Simulation summary

Q: What does HSE06 on r2SCAN geometries give for an O atom (bonded to 2 In, 1 Ga and 1 Zn at 2.02 to 2.15 Å) in InGaZnO4 (amorphous, quench rate = 270 K/ps) (defect-free, quenched sample 3) (remark: such values missed their lab check; a learned potential made the glass)?
A: The C_Q (e²qQ/h) of ¹⁷O is -3.10 MHz.